First-principles data

formula & space group & system & method & remark & result \\
\hline
L12 MnPd$_3$ & Pm$\bar{3}$m, #221 & neutral Pd$_{\mathrm{Mn}}$, 32-atom supercell & HSE06 hybrid DFT & doubtful & degree of spin polarisation around E$_F$ -51.37 %; total spin magnetic moment of the cell 37.95 μ_B \\
RhCo & - & (110)-cut slab, approx. thickness: 9 Å, orientation: {100} (parent cubic basis), substitution: Ni for outermost Co & DFT (PBEsol) & - & degree of spin polarisation around E$_F$ -12.87 %; largest atomic spin magnetic moment 1.814 μ_B \\
UNi2 & P63/mmc & - & DFT (PBEsol) & - & degree of spin polarisation around E$_F$ 24.47 %; largest atomic spin magnetic moment 1.055 μ_B \\
TbB12 & Fm-3m & - & r2SCAN-L & doubtful: differences from other cells or methods may come from unequal k-meshes, smearings or other settings & degree of spin polarisation around E$_F$ -76.59 % \\
FePdP (100) & P4/nmm, #129 & 7.2 Å thick & HSE06 hybrid DFT & doubtful & degree of spin polarisation around E$_F$ -17.09 % \\
Ni$_{13}$Au$_3$ & Amm2, #38 & Pt$_{\mathrm{Au}}$ (next to 2 Au and 10 Ni), substitution level 1/6 & DFT-LDA & doubtful: the average over energy may be far from the value at the Fermi level itself, and can even change the other way & degree of spin polarisation around E$_F$ -59.57 % \\
NiCu$_5$ (11$\bar{2}$0) & P$\bar{3}$m1, #164 & 3.8 Å thick & DFT (PBEsol) & - & degree of spin polarisation around E$_F$ -27.25 %; largest atomic spin magnetic moment 0.565 μ_B \\
cubic Laves phase YbFe$_2$ & Fd$\bar{3}$m, #227 & neutral V$_{\mathrm{Yb}}$, 24-atom supercell & MGGAC & 4f moments left out & degree of spin polarisation around E$_F$ -73.28 %; total spin magnetic moment of the cell 40.21 μ_B; largest atomic spin magnetic moment 2.770 μ_B \\
Co$_2$Pt (001) & I4$_1$/amd, #141 & 11.0 Å thick & r2SCAN meta-GGA & doubtful & degree of spin polarisation around E$_F$ -69.52 % \\
Sr$_2$FeNiO$_6$ & Fm$\bar{3}$m, #225 & neutral V$_{\mathrm{Ni}}$, 40-atom supercell & DFT-LDA & doubtful & degree of spin polarisation around E$_F$ -17.17 % \\
MnCu2In & Fm-3m & (110) surface, 6.5 Å film & r2SCAN meta-GGA & - & degree of spin polarisation around E$_F$ -13.94 %; largest atomic spin magnetic moment 4.281 μ_B \\
Ruddlesden–Popper Sr$_3$V$_2$O$_7$ & - & Br$_{\mathrm{O}}$ (site 2 of 3), substitution level 1/28 & r2SCAN+D3(BJ) & - & degree of spin polarisation around E$_F$ 95.17 %; total spin magnetic moment of the cell 8.999 μ_B; largest atomic spin magnetic moment 1.056 μ_B \\